DFT-HSE06 run on BiO₃Y [P3m1], m/n superlattice, m = 1, n = 1 finished: bulk modulus K = 122 GPa
PET-OMAD-S (machine-learned potential) run on Nb5V5Pd2 [Pmma], 2 + 2 superlattice finished: bulk modulus K = 172 GPa
PET-OMAD-S (machine-learned potential) run on CdPb₂Se₃ [Immm] finished: bulk modulus K = 53 GPa
PET-OMat-S (machine-learned potential) run on CoIrMo₂Rh₂Ta₂ [Pmmm], m/n superlattice, m = 1, n = 1 finished: bulk modulus K = 247 GPa